HSE06 predicts that TlAg2RhO4 (space group P-31m) has a computed minimum direct energy gap of 1.51 eV, a computed band gap with SOC of 1.31 eV, a density of 8.51 g/cm^3 and an energy relative to competing phases of 8 meV atom⁻¹.

r2SCAN predicts that spinel Sn2GeN4 has a min. mode Gruneisen parameter at Γ (wavenumbers over 50 cm⁻¹) of 0.54, a Grüneisen parameter γ of the highest Γ-point mode of 1.81, a frequency shift per unit pressure of the highest Gamma-point phonon of 6.60 cm⁻¹ per GPa, a maximum phonon frequency ω_max at the Gamma point (no NAC) of 741 cm-1, a Raman pressure coefficient ∂ω/∂p (highest-frequency Raman line) of 6.60 cm⁻¹ per GPa and a bulk modulus under hydrostatic pressure of 203 GPa.

Boltzmann equation in r²SCAN+U, with Mg's mass set to 58.7 gives NiMgO2 (space group #141) (temperature: 300, mass of: Mg, mass: 58.7) (remark: without scattering by spins) a b-axis κL at room temperature (r2SCAN+U, phonon BTE, one element's mass altered) of 38.71 W m⁻¹ K⁻¹ and a lattice thermal conductivity along the c axis at room temperature (BTE, r2SCAN+U, one element's mass altered) of 37.57 W m⁻¹ K⁻¹.

phonons alone in PBEsol, with the spins held in order, at 300 K gives Ni3CoGdCa (space group #160) a phonon-limited electrical resistivity at room temperature of 40.62 micro-ohm cm and an electron mean free path due to electron-phonon scattering at room temperature of 3.9 nm.